silicon (Si) (Fd$\bar{3}$m), zirconium on the silicon site at the undissociated screw dislocation, Burgers vector 1/2⟨110⟩, line along ⟨110⟩, core structure: glide set, reconstructed with a double period, one defect per 15.4 Å of line / dielectric-dependent r2SCAN hybrid on r2SCAN geometries (remark: the same calculation in r2SCAN missed its lab check) / binding energy to the dislocation (positive if they attract, charge 0): 1.92 eV
SiC (P63mc), interstitial He at the Si core of the basal 90° Shockley partial, 4H polytype, Burgers vector 1/3⟨1-100⟩, line along ⟨11-20⟩, glide plane (0001), core structure: glide set, with the double-period reconstruction, one defect per 12.3 Å of line / dielectric-dependent r2SCAN hybrid on r2SCAN geometries (remark: the same calculation in r2SCAN missed its lab check in Si) / binding energy to the dislocation (positive if they attract, charge 0): 0.59 eV
gallium(III) arsenide (GaAs) (F$\bar{4}$3m), Zn_Ga at the Ga core of the perfect 60° dislocation, Burgers vector 1/2⟨110⟩, line along ⟨110⟩, glide plane (111), core structure: glide set, with a 5/7 ring and a single period, one defect per 16.0 Å of line / HSE06 on r2SCAN geometries (remark: the same calculation in r2SCAN missed its lab check in Si; includes the potential of a charged line, which depends on the cell) / binding energy to the dislocation (positive if they attract, Fermi level 0.17 eV above the valence band): 0.37 eV / binding energy to the dislocation (positive if they attract, Fermi level 1.08 eV above the valence band): 0.37 eV